Computed values

At the PET-OMAD-S (machine-learned potential) level, CSi5 (P2/m) shows a θD from elastic constants of 638.6 K.

According to PBEsol, Nb3C (niobium carbide) (Cmcm) has a θD from elastic constants of 486.5 K.

At the HSE06 level, intermetallic YCdCu (I4mm) shows a θD from elastic constants of 253.9 K.

According to PET-OMAD-S (machine-learned potential), CsRbV2N4 (cesium rubidium vanadium nitride) (F-43m) has a θD from elastic constants of 377.0 K.

According to PBEsol, intermetallic Nb2Pd3 (Immm) has a θD from elastic constants of 369.6 K.

At the HSE06 level, intermetallic ZrAgIn2 (P4/mmm) shows a θD from elastic constants of 291.9 K.

According to HSE06, Ru3Zn2Si (ruthenium zinc silicide) (Cmmm) has a θD from elastic constants of 454.3 K.

According to PBEsol, Al3GaAsSb3 (R3m) has a θD from elastic constants of 291.2 K.

According to PBEsol, intermetallic V2W (C2/m) has a θD from elastic constants of 319.6 K.

According to PBEsol, AlPS4 (I-4) has a θD from elastic constants of 310.5 K.

As measured, HfN (NaCl type, Fm-3m) has a Debye temperature of 291 K (298 K, diffraction, X-ray Debye-Waller factors). According to PBEsol, HfN (hafnium nitride) (P6_3/mmc) has a θD from elastic constants of 520.5 K.

At the HSE06 level, intermetallic MoNi2Al (P4/mmm) shows a θD from elastic constants of 503.2 K.

According to PBEsol, RbClF6 (R-3m) has a θD from elastic constants of 179.7 K.

At the r2SCAN level, Ga2B2As3Sb (R3m) shows a θD from elastic constants of 420.7 K.

According to PBEsol, Rb2TeO4 (I4/mmm) has a θD from elastic constants of 338.0 K.

According to LDA, La2SbSe (P4/mmm) has a θD from elastic constants of 256.2 K.

According to PET-OMat-S (machine-learned potential), MoWSrBaO8 (I-4) has a θD from elastic constants of 284.3 K.

At the PBEsol level, Ca3BrCl5 (Amm2) shows a θD from elastic constants of 269.5 K.

According to PBEsol, AlAg2BS4 (I-4) has a θD from elastic constants of 298.9 K.

According to GFN1-xTB (tight binding), Ga4AlAs5 (I-4m2) has a θD from elastic constants of 282.3 K.

At the HSE06 level, Mg5HgO6 (magnesium mercury oxide) (C2/m) shows a θD from elastic constants of 589.6 K.

According to PBEsol, intermetallic PtRh (R-3m) has a θD from elastic constants of 368.1 K.

At the PBEsol level, BiLa4AsSb2 (P2/m) shows a θD from elastic constants of 224.5 K.

According to LDA, ScAgSe2 (scandium silver selenide) (P-42_1m) has a θD from elastic constants of 283.2 K.